Computed values

HSE06 gives the fluorine interstitial neighboring oxygen-site fluorine in ZnGaInO4 (space group P2/m) (Ga and Zn ordered in rows, charge +2, spin 1, on the O site with 2 Ga and 2 Zn at a mean 1.99 Å, about C1 symmetry, nucleus: F with 1 Ga at 1.84 Å, part of the defect, 5.86 Å from the atom with the most spin) (remark: the defect's images may have set the spin's place; in a test radical the isotropic part was over 25% off the all-electron value) a ¹⁹F hyperfine A-tensor eigenvalue with the smallest absolute value of -0.28 MHz, a ¹⁹F hyperfine A-tensor eigenvalue with the second-largest absolute value of 0.47 MHz, a ¹⁹F principal hyperfine coupling constant (largest in magnitude) of -1.95 MHz and an AFC^core(¹⁹F) of -0.57 MHz. r²SCAN predicts that R3m InGaZnO4 with 25% of the In atoms replaced by Hf (3.1×10²¹ cm⁻³) (crystalline, separate Ga and Zn layers, periodic dopants (q = 0), undoped r2SCAN cell, w/o SOC) (remark: not checked against measurements) has a height of the Fermi level above the conduction band bottom of 1.835 eV.